Calculated properties

r2SCAN meta-GGA gives LiB2H7 (C2) a net moment of 0.00 μB per atom.